Experimentally, SnSe2 (P-3m1) has a band gap of 1.05 eV (approximate value). According to HSE06@PBE, tin diselenide (SnSe2) (space group Fd-3m) has a calculated band gap of 0.94 eV.

At the PBE+D3(BJ) level, WMoS3Se (space group Cm) shows a calculated band gap of 0.82 eV.

At the HSE06 level, HfSnZr2S8 (space group P2/m) shows a calculated band gap of 0.84 eV.

Experimentally, bulk CdSe (hexagonal, P63mc) has a band gap of 1.7 eV. At the PBE level, the (10-10) face of cadmoselite (cadmium selenide) (11.2 Å thick layer) shows a calculated band gap of 1.21 eV.

According to r2SCAN, Sc3In4GaBAl3N12 (space group P3) has a calculated band gap of 1.69 eV.

In the lab, ZnGeP2 (I-42d) shows a band gap of 2.2 eV. At the PBE0 level, chalcopyrite zinc germanium phosphide shows a calculated band gap of 2.52 eV.

Experiment gives GeO2 (rutile, P42/mnm) a band gap of 4.68 eV. At the PBE+D3 level, β-quartz germanium dioxide (space group P6222) shows a calculated band gap of 2.95 eV.

At the PBEsol level, HfZrSi4 (space group F222) shows a calculated band gap of 0.00 eV.

According to LDA, a sheet of MoSeTe (space group P63mc) (1 layer) has a calculated band gap of 1.34 eV.

According to PBEsol, PtTiSi2(010) (space group Pmn21) (11.2 Å thick layer) has a calculated band gap of 0.00 eV.

According to PBEsol, Ga2AlInSb4 (space group Pmm2) (remark: doubtful: so small a gap may close between the k-points) has a calculated band gap of 0.08 eV.

At the r2SCAN level, a sheet of WSTe (space group P63mc) (3 layers) shows a calculated band gap of 0.00 eV.